Calculated properties

crystal & system & theory & remark & result \\
\hline
amorphous SiO$_2$ film surface with an areal OH density of 4.1/nm² & reaction [C2H3O2]* + CoCp(CO)2 → [C2H3O2]Co(C5H5)(CO)* + CO (CoCp(CO)2 = dicarbonyl(cyclopentadienyl)cobalt) at a full inhibitor layer of acetic acid (bound by AcOH + OH* → C2H3O2* + H2O; 3.4 per nm²), less one molecule per cell,, 1.45 nm² cell & rev-vdW-DF2//r²SCAN+rVV10 & not checked against measurements; an unconfirmed saddle; one patch of a glass that a learned potential made; the slab has a lower form & transition-state energy relative to the separated reactants 1.38 eV; barrier height measured from the adsorbed state 2.00 eV \\
W (110), bare & reaction WF6 → WF5* + F* at a full inhibitor layer of acetylacetone (enol) (bound by Hacac → C5H7O2* + ½ H2; 2.7 per nm²), 1.48 nm² cell & rev-vdW-DF2//r²SCAN+rVV10 & not checked against measurements; the inhibitors move aside, over an unknown barrier; the top may be a constrained point on the way into the layer & transition-state energy relative to the separated reactants 1.03 eV; transition-state energy difference between the inhibited and uninhibited surfaces (inhibited − uninhibited, each at its best site) 2.61 eV \\
clean (110)-oriented NiAl surface & reaction Ru(EtCp)2 → C14H17Ru* + H* (by C-H scission; Ru(EtCp)2 = bis(ethylcyclopentadienyl)ruthenium) at a full inhibitor layer of butanethiol (bound by BuSH → C4H9S* + ½ H2; 6.5 per nm²), less one molecule per cell,, 0.92 nm² cell, gas at 10 Pa & transition-state theory on r²SCAN+rVV10 & not checked against measurements; a higher saddle may lie on the way; a lower path may exist; the reference layer relaxed to a lower form; with estimated vibrations & E$_a$(from adsorbed state, 250 °C) in the Arrhenius rate law 3.69 eV; log10(ν / s⁻¹) of the reaction out of the adsorbed state at 250 °C 14.0; decadic logarithm of the rate coefficient in s⁻¹ for reaction out of the adsorbed state at 250 °C -21.5; log10(k_−1/s⁻¹) for the reverse step at 250 °C 3.9; log10 of the reaction probability at 250 °C -33.5 \\
amorphous WO$_3$ with 4.1 × 10¹⁴ OH/cm² (model of W native oxide) & reaction C5H13O3Si* + H2 → C5H14O3Si + H* at a full inhibitor layer of trimethoxy(propyl)silane (bound by Si(nPr)(OMe)3 + H* → SiC5H13O2* + CH4O; 2.0 per nm²), 1.46 nm² cell & rev-vdW-DF2//r²SCAN+rVV10 & r2SCAN+rVV10 missed its lab check on layers' densities and losses; one patch of a glass that a learned potential made; the adsorbed and transition states count from slightly different forms of the surface; the reference surface relaxed to a lower form & barrier height measured from the adsorbed state 2.04 eV \\